According to rev-vdW-DF2, the band of the antisymmetric C-H stretch of CH3 bonded to Si (2 modes per cell) at the reacting site after the step SiH3CH3(g) → SiH2CH3* + H* (at two bonded surface atoms (bare Si and bare Si)) on (110)-oriented silicon with hydrogen surface termination outside the reaction site (1.3 nm² cell) (remark: the product may have lower forms) has an average bond length for the stretching mode of 1.102 Å.